Simulation summary

Zr8W16O63Se in R3 / DFT-r2SCAN / formation energy: -2.6 eV per atom
spinel Rh2MnO4 / r²SCAN+U / total magnetic moment per atom: 0.0 μB per atom
triclinic AuNa23Si12O36 in P1 / DFT-HSE06 / atomic volume: 13 A^3/atom
tetragonal SnZn2SiAs4 in I-4 / QSGW / calculated E_gap: 1.6 eV
Ti11OsO24 in C222 / r²SCAN+U / atomic volume: 12 A^3/atom
orthorhombic CdCa3O4 in Cmmm / DFT-HSE06 / calculated E_gap: 4.2 eV
orthorhombic Ni3Na2Ge5 in Ibam, (021) facet, ISPIN = 1 / r²SCAN+rVV10 / surface energy γ: 1.0 J m⁻²
tetragonal MnZr10Sb5 in I422 / DFT-r2SCAN / {001} Wulff area fraction: 4 %
orthorhombic AlLiTeSe in Pna21, (120) facet / r²SCAN+rVV10 / surface energy γ: 0.5 J m⁻²
CuCdGaS3 in Cm / DFT-HSE06 / calculated E_gap: 1.4 eV
hexagonal TaNaO2 in P63/mmc / DFT-r2SCAN / total magnetic moment per atom: 0.0 μB per atom
La8LuSc7SbAsSe12S8Br2 in P1, neutral Br vacancy, Br-rich / DFT-r2SCAN / E_form: 3.7 eV